Simulation summary

PdAuSn6Bi2 (C2), at the lattice parameters of NiAuSn6Bi2 by AM05 → computed band-gap energy 0.00 eV
Pb2SSe (R-3m) by PBEsol → ΔE_f -0.54 eV/atom
ordered Sc0.5In0.5N (P4/mmm), under uniaxial strain of -1.5% in the [001] direction by optB88-vdW → elastic strain energy 1.962 meV atom⁻¹, uniaxial tensile stress (negative in compression) -3.480 GPa
Ba4PbO5 (I4/mmm) by SevenNet-0 (machine-learned potential) → compression modulus 65 GPa
TiTa2NbN4 (P2/m) by rSCAN → density of states within about 0.2 eV of the Fermi energy 0.427 states/eV per atom
rutile titanium(IV) oxide by PW91 → m_h* (harmonic average over directions) 3.310 mₑ [lab value: TiO2 (anatase, I41/amd): hole mass 0.8 m_e]
TiZr2NbSi4 (Pmmm), (001) plane strained biaxially by +2.4%, remaining dimensions unchanged by PBEsol → computed band-gap energy 0.00 eV
CuFeOTe (P4/nmm) by rev-vdW-DF2 → ΔE_f -0.42 eV/atom
anatase-type zirconium(IV) oxide (I41/amd) by PET-OMAD-S (machine-learned potential) → energy difference ΔE with respect to the P42/nmc phase 26.71 meV atom⁻¹
zinc silicon nitride (P3m1) by revPBE+D3(BJ) (remark: without LO-TO splitting) → highest Γ-point phonon frequency 1029 cm-1
Hf3TiC4 (Pm-3m) by MACE-MPA-0 (machine-learned potential) → polycrystalline longitudinal elastic wave velocity v_l 7.011 km s⁻¹, speed of sound (shear waves, polycrystal) 4.275 km s⁻¹, Debye temperature from elastic constants 611.8 K
tungsten(IV) sulfide, 2D form, ε_biax = +1.6% in plane by PBE → elastic strain energy 7.693 meV atom⁻¹, mean normal membrane stress (tension positive) 2.658 N/m
NaLaBiI (P4/mmm) by r2SCAN → computed lowest direct bandgap 0.248 eV
FePtNi2 (P4mm) by MACE-MPA-0 (machine-learned potential) → ΔE_f -0.08 eV/atom
SiTiN2 (R-3m), at 15 GPa by PBEsol → average volume per atom 8.1 Å³/atom
ordered Ta0.5Nb0.5N (C2) by PBE → ΔE_f -1.17 eV/atom